optB88-vdW//rev-vdW-DF2 run on the reaction CH3CHCH2* → CH3CCH2* + H* on N/Ti-terminated TiN(100) (remark: the same calculation in rev-vdW-DF2 missed its lab check) finished: Ea from the adsorbed reactant = 1.53 eV, saddle-point energy with respect to the gaseous reactant = 0.90 eV
r²SCAN+rVV10//rev-vdW-DF2 run on the reaction SiCl3* → SiCl2* + Cl* on Rh(111) (remark: the same calculation in rev-vdW-DF2 missed its lab check; the slab's lower magnetic state isn't used) finished: Ea from the adsorbed reactant = 0.08 eV